Simulation summary

According to the RPA on a reaction (on r2SCAN's orbitals, with some energies from r2SCAN), Cs3Mg2H7 (P2_1/m) (reaction: emptying_H2) (remark: from its rivals) has an average E_des for full H2 desorption at the RPA level of 1.22 eV per molecule. According to the RPA on a reaction (on r2SCAN's orbitals, with some energies from r2SCAN+rVV10), Na3BeH5 (I4/mcm) (remark: from its rivals) has an average E_des for full H2 desorption at the RPA level of 1.18 eV per molecule. At the the RPA on a reaction (on r2SCAN's orbitals) level, orthorhombic CsMgH3 shows an average E_des for full H2 desorption at the RPA level of 1.18 eV per molecule. At the the RPA on a reaction (on r2SCAN's orbitals) level, cubic perovskite KMgH3 (reaction: emptying_H2) shows an average E_des for full H2 desorption at the RPA level of 1.23 eV per molecule. According to the RPA on a reaction (on r2SCAN's orbitals, with some energies from r2SCAN), Rb2KMg3H9 (P6_3/mmc) (reaction: emptying_H2) (remark: from its rivals) has an average E_des for full H2 desorption at the RPA level of 1.19 eV per molecule. According to the RPA on a reaction (on r2SCAN's orbitals, with some energies from r2SCAN), K2Mg3H8 (Cmmm) (reaction: emptying_H2) (remark: from its rivals) has an average E_des for full H2 desorption at the RPA level of 1.14 eV per molecule. At the the RPA on a reaction (on r2SCAN's orbitals, with some energies from r2SCAN) level, Rb2AlH5 (Pnma) (reaction: emptying_H2) (remark: from its rivals) shows an average E_des for full H2 desorption at the RPA level of 1.01 eV per molecule. According to the RPA on a reaction (on r2SCAN's orbitals, with some energies from r2SCAN), LiBeH3 (C2) (remark: from its rivals) has an average E_des for full H2 desorption at the RPA level of 0.99 eV per molecule. According to the RPA on a reaction (on r2SCAN's orbitals), K2LiAlH6 (R-3m) has an average E_des for full H2 desorption at the RPA level of 1.09 eV per molecule. According to the RPA on a reaction (on r2SCAN's orbitals), K2LiMnH6 (P-3m1) has an average E_des for full H2 desorption at the RPA level of 0.80 eV per molecule. At the the RPA on a reaction (on r2SCAN's orbitals) level, orthorhombic perovskite NaMgH3 (reaction: emptying_H2) shows an average E_des for full H2 desorption at the RPA level of 1.08 eV per molecule. At the the RPA on a reaction (on r2SCAN's orbitals, with some energies from r2SCAN) level, KLiBeH4 (Pnma) (reaction: emptying_H2) (remark: from its rivals) shows an average E_des for full H2 desorption at the RPA level of 1.35 eV per molecule.